Simulation summary

With MACE-MPA-0 (machine-learned potential), we obtain for the neutral vanadium vacancy (Vac_V) in Hf4VC5 in I4/mmm, No. 139 (relative to the pure elements, supercell of 50 atoms) a defect formation energy of 4.46 eV.
With WC, we obtain for the neutral Si vacancy (V_Si) (site 2 of 4) in Si4C in C2/m, No. 12 (supercell of 30 atoms, under silicon-rich conditions) (remark: doubtful: it includes the strain energy of another functional's geometry) a defect formation energy of 2.12 eV.
With r2SCAN meta-GGA, we obtain for Rh on the Nb site (Rh_Nb) in D022 niobium trialuminide (1-in-9 replacement) a lattice constant a of 3.838 Å, a lattice constant c of 8.497 Å, a mean distance from the doped site to its 12 nearest neighbours of 2.791 Å and a change in volume per atom of -0.761 %.
Calculations on Ga4BP4Sb in R3m with DFT (PBEsol) yield a theoretical band gap of 0.00 eV.
With DFT (PBEsol), we obtain for Ag7Cu3 in P4/mmm, No. 123 an energy of formation of 0.03 eV/atom.
Calculations on Pb5S4Se in I4/m with AM05 yield a hole mass (harmonic mean over directions) of 0.131 m_e.
With HSE06 hybrid DFT, we obtain for As on the B site (As_B) in chalcopyrite CuBS2 (1-in-10 replacement) (remark: doubtful: it includes the strain energy of another functional's geometry) a substitution energy of 3.11 eV.
With DFT (PBEsol), we obtain for YTi2S4I (101) in P4/mmm, No. 123 (film thickness 12.4 Å) a work function of 4.78 eV.
With r2SCAN meta-GGA, we obtain for Ca2Pt3InAl4 in P-4m2, No. 115 a density of states within about 0.4 eV of the Fermi level of 0.439 states/eV per atom.
Calculations on cubic double perovskite barium holmium tantalate (110) (film thickness 5.9 Å) with r2SCAN meta-GGA yield a surface energy of 1.38 J/m2.
Calculations on a neutral O vacancy in Ba5Bi3O in Fmmm (36-atom cell, from the pure elements) with DFT (PBEsol) yield a defect formation energy of 4.80 eV.
Calculations on Mn4IrCoSi2 in P-4m2, No. 115 with DFT (PBEsol) yield a lattice constant a of 4.001 Å and a lattice constant c of 5.659 Å.
With r²SCAN+D4, we obtain for the (100) surface of MgZn5O6 in C2/m (6.4 Å film) an electron affinity of 3.64 eV.
With r2SCAN meta-GGA, we obtain for Hg on the Ga site (Hg_Ga) (site 2 of 2) in CdGa4O7 in C2/c, No. 15 (1-in-8 replacement) a lattice constant a of 13.06 Å, a lattice constant b of 9.184 Å, a lattice constant c of 5.642 Å, a mean distance from the doped site to its 4 nearest neighbours of 2.189 Å and a change in volume per atom of 2.380 %.
Calculations on TaNbAu4 in Cmmm, No. 65 with r²SCAN+SOC yield a volume of 17.0 Å³/atom.
Calculations on Ge substituting for As in a sheet of AsP (12.5% Ge) with HSEsol yield an electron affinity of 4.72 eV.
Calculations on a slab model of the (001) surface of Pt5Ni4 (~8 Å slab cut parallel to {210} of the cubic parent structure, with Au occupying the outermost Ni sites) with HSE06 hybrid DFT (remark: doubtful) yield a work function of 5.03 eV.
Calculations on a slab model of the (110) surface of CrMnIrSi (around 8 angstroms thick, outermost chromium swapped out for vanadium) with SOGGA (remark: doubtful) yield a work function of 4.66 eV.
With HSE06 hybrid DFT, we obtain for neutral Nb on the Ru site (Nb_Ru) in Nb6RuIn in Pm-3, No. 200 (supercell of 32 atoms) a density of states within about 0.4 eV of the Fermi level of 0.552 states/eV per atom.
With MACE-MPA-0 (machine-learned potential), we obtain for V substituting for Zr (site 3 of 3) in Zr3TaWC5 in R3m (1 in 12) (remark: doubtful: the result may have an error that comes from the set-up or the analysis) a substitution energy of 1.45 eV.
With PET-MAD-S 1.6 (machine-learned potential), we obtain for Pb3S2Se in P21/m, No. 11 a lowest optical phonon at the zone centre (negative if imaginary) of 29.34 cm⁻¹.
Calculations on neutral Sc on the Pt site (Sc_Pt) (site 2 of 4) in Ca2ScPt7P3 in I-4m2, No. 119 (relative to the pure elements, supercell of 26 atoms) with DFT (PBEsol) yield a defect formation energy of 0.59 eV.
With BEEF-vdW, we obtain for Nb on the Ti site (Nb_Ti) in TiRhZn in P-3m1, No. 164 (1-in-12 replacement) (remark: doubtful: it includes the strain energy of another functional's geometry) a substitution energy of 0.89 eV.
Calculations on I on the S site (I_S) in NbS (niobium monosulfide) in P-3m1, No. 164 (1-in-18 replacement) with DFT (PBEsol) yield a density of states within about 0.4 eV of the Fermi level of 0.623 states/eV per atom.